formula; space group; system; theory; magnetic moment [μB/atom]
CeC3O6H3; R3m; -2% biaxial strain in the (0001) plane; DFT (r2SCAN); 0.1